Calculated properties

Pd2CuF6 in P21/c
functional: r2SCAN meta-GGA
calculated least direct gap: 1.43 eV

Nb6C in P-1
functional: r2SCAN meta-GGA
formation energy: -0.22 eV per atom

CaCO3 in P21/c
functional: r2SCAN meta-GGA
density: 3.41 g/cm³
energy above competing phases: 278 meV/atom
cohesive energy: 5.80 eV/atom
expt.: CaCO3 (R-3c): cohesive energy = 2849.3 kJ/mol, or 5.9062 eV per atom (298 K, enthalpy of atomisation at 298.15 K); CaCO3 (calcite, R-3c): density = 2.71 g/cm³ (at STP)

GaCo3V3Ge2 in P-62m, double counting: fixed, bands: pbesol, kelvin: 600
functional: PBEsol+DMFT at 600 K with a fixed double counting, paramagnetic
paramagnet's gap by DMFT: 0.0 eV
mass enhancement by DMFT: 1.90
electronic heat capacity coefficient γ by DMFT, per formula unit: 78.3 mJ/(mol K²)
paramagnet's largest lasting local moment along one axis by DMFT: 0.64 μB
largest instantaneous local moment along one axis by DMFT: 2.03 μB

RuCoSr6Si in P-1
functional: r2SCAN meta-GGA
density: 3.45 g/cm³
cohesive energy: 2.98 eV/atom
states at Fermi level: 0.63 per eV per atom

La2Sr3Sb4 in Pc
functional: r2SCAN meta-GGA
density: 5.35 g/cm³
energy above competing phases: 30 meV/atom
cohesive energy: 3.97 eV/atom

GaMn2SrGe in I4mm
functional: r2SCAN meta-GGA
shear modulus: 45 GPa
Young's modulus: 107 GPa

IrO7N2 in P41
functional: r2SCAN+rVV10
volume: 13.3 Å³ per atom

LaRuB in P21/c
functional: r2SCAN meta-GGA
density: 7.31 g/cm³
cohesive energy: 5.92 eV/atom
states at Fermi level: 0.469 per eV per atom

RuY2O6 in C2/c
functional: r2SCAN+rVV10
magnetic moment: 0.00 μB per atom

In2AlAs3 in I-4m2
functional: HSE06 hybrid DFT
calculated least direct gap: 1.13 eV

La3Cu2InO9 in P-3c1, (10-14) surface
functional: r2SCAN+U
surface energy: 1.06 J/m²

SnCoNiS4 in P21
functional: r2SCAN+rVV10
volume: 17.7 Å³ per atom

W2MnBa4LiO12 in P3m1
functional: r2SCAN+U
remark: the magnetic order is undecided
largest atomic moment: 4.19 μB
magnetisation: 0.00 T
lead of parallel spins over the best other order: -2 meV per magnetic atom

MnWSiS6 in Pc
functional: r2SCAN+rVV10
volume: 23.0 Å³ per atom

CuYSi in P-6m2, without spin polarization
functional: r2SCAN meta-GGA
formation energy: -0.71 eV per atom

Al4CON2 in Pmn21
functional: HSE06 hybrid DFT
calculated band gap: 4.58 eV

Ni2Zr3Th in Fmm2
functional: r2SCAN meta-GGA
density: 8.85 g/cm³
energy above competing phases: 29 meV/atom
cohesive energy: 5.66 eV/atom
states at Fermi level: 0.95 per eV per atom

Ge2As2Te5 in P-3m1
functional: r2SCAN+D4
volume: 28.6 Å³ per atom

BeOsKH7 in C2221
functional: r2SCAN meta-GGA
magnetic moment: 0.00 μB per atom

Ni3Ta5Ba in Pbcm
functional: r2SCAN meta-GGA
density: 11.43 g/cm³
energy above competing phases: 71 meV/atom
cohesive energy: 6.36 eV/atom
states at Fermi level: 0.95 per eV per atom

ZrBaN2 (0 0 1) in P4/nmm
functional: r2SCAN meta-GGA
ionization energy: 2.21 eV

Mg3LaN3 in P-31m
functional: r2SCAN meta-GGA
formation energy: -0.89 eV per atom

NaBa3Sr6Gd3PtTe12 in P1
functional: r2SCAN meta-GGA
volume: 36.9 Å³ per atom